Computed values

Q: What does DFT-HSE06 give for niobium on the aluminum site in corundum (aluminium oxide) (charge -1, spin 3/2, about C3 symmetry, nucleus: Al with 6 O at 1.84 to 2.01 Å, 3.52 Å from the atom with the most spin, mean of 3 alike) (remark: the isotropic part lacks core polarization)?
A: The ²⁷Al isotropic hyperfine coupling constant is 7.25 MHz and the ²⁷Al anisotropic hyperfine constant b (A∥ = a + 2b) is 0.67 MHz.

Task: estimate the ωB97M-V/C-PCM//B3LYP-D4 result for the aqueous PAA + HF oxidation of the Si–Ge bond of SiH3–GeH3, a SiGe cluster model (extra explicit H2O: 3, etchant: 1 M and preassociated, oxidation: single-step) (remark: this method missed its lab check; ωB97M-V's barriers for Ge and SiGe are far above those from measured etch rates).
Answer: Δ‡G at 25 °C (greatest increase from the reactants or any preceding local minimum) 124.6 kJ mol⁻¹ and log10 of the per-bond transition state theory rate in s⁻¹ at 25 °C with 1 M preformed etchant complex -9.0

Task: estimate the harmonic transition-state theory on r2SCAN+rVV10//rev-vdW-DF2 result for the reaction Co(acac)2* → Co(acac)* + acac* on Si-terminated CoSi2(111) precovered with 2.7 acac per nm² (1.49 nm² cell, acac: acetylacetonate) (remark: the same calculation in rev-vdW-DF2 missed its lab check on clean surfaces' barriers; the barrier may be far too high, as the path may not begin at the reactant's lowest pose; the layer rearranges into a higher form than its reference, and a lower one may exist; the search may have missed a lower arrangement of the layer; may be too fast, as any rise to the separated fragments isn't counted; may be bound too weakly, as this method favours another spin).
Answer: log10(reaction probability per collision from the gas) at 300 °C, site blocking by the layer ignored -14.9

Q: What does r2SCAN molecular dynamics give for one impact of a neutral 50 eV Ar atom on fluorinated monoclinic HfO2(-111) with 18.3 F per nm², after 4.6 exchanges per nm² of O for 2 F (perpendicular impact on a slab at 0 K, lateral offsets of 0.85 Å from F lying 2.1 Å below the uppermost host atom and 1.61 Å from Hf lying 2.9 Å below it, depth negative above that atom) (remark: one trajectory, not a mean)?
A: The kinetic energy of the substrate at t = 315.8 fs is 15.44 eV and the kinetic energy of the substrate at t = 399.8 fs is 13.30 eV.